Calculated properties

compound & case & theory & remark & Arrhenius activation energy of molecular desorption (250 °C) [eV] & log10 of the rate constant of molecular desorption in s⁻¹ (150 °C) & log10 of the rate constant of molecular desorption in s⁻¹ (250 °C) & log10 of the rate constant of molecular desorption in s⁻¹ (350 °C) \\
\hline
a-SiO$_{2}$ (4.1 OH/nm²) & (cyclopentadienyl)tris(dimethylamido)hafnium adsorbed on a full inhibitor layer of 1,2,4-triazole (bound by triazole + OH* → C2H2N3* + H2O; 3.4 per nm²), less one molecule per cell,, 1.45 nm² supercell & transition-state theory on HSE06-D3(BJ)//r²SCAN+rVV10 & not checked against measurements; one patch of a glass that a learned potential made; the slab has a lower form; with estimated vibrations & 0.87 & 8.7 & 10.7 & 12.1 \\